Computed values

## FeNiZn2(1 1 0) surface (P4/mmm, tetragonal), thickness t = 7.4 Å
LDA results
total magnetic moment per atom: 0.59 μB per atom

## BeAg2GeS4 (I-4, tetragonal), Bi-on-Ge substitution (Bi_Ge), 1 out of 4
PBEsol results
remark: doubtful: the moment doesn't fit the electron count, so bands are partly filled on this k-mesh
cell spin magnetic moment: 0.781 μB
maximum atom-resolved spin moment: 0.087 μB

## Zr10ZnCdPb6 (P-31m)
r2SCAN results
density of states N(E) averaged over approximately E_F ± 0.4 eV: 0.702 states/eV per atom
excess enthalpy over a mechanical mixture of P63/mcm Zr5CdPb3 and P63/mcm Zr5ZnPb3: 3.805 meV/atom

## La3Ir2 (R-3, rhombohedral), Gd-on-La substitution (Gd_La) (14-fold site), 1 out of 18
PET-OMat-S (machine-learned potential) results
substitution energy E_sub: -0.14 eV

## TiTa2Te4 (C2/m), (110) surface, 6.9 Å film
PBEsol results
mean nearest-neighbour distance: 2.682 Å
film thickness t from the outermost nuclear positions: 6.155 Å
shortest interatomic distance d_min: 2.627 Å

## FePt5 (P-62m, hexagonal)
SevenNet-0 (machine-learned potential) results
modulus of rigidity (Hill average): 43.24 GPa
E_VRH: 122.6 GPa
C11: 334.9 GPa
C12: 241.3 GPa
C13: 192.4 GPa
C33: 323.0 GPa

## In2PAs (P3m1, trigonal), neutral vacancy on the P sublattice (V_P) (site 3 of 4), 48-site supercell
HSE06 results
theoretical energy of the lowest unoccupied state relative to the highest occupied state: 0.000 eV
maximum atom-resolved spin moment: 0.110 μB

## CoNi2Al2, thin (001)-oriented layer, roughly 7 angstroms thick, using the ordered phase's crystallographic axes, outermost nickel atoms replaced by copper
PBEsol results
work function: 4.65 eV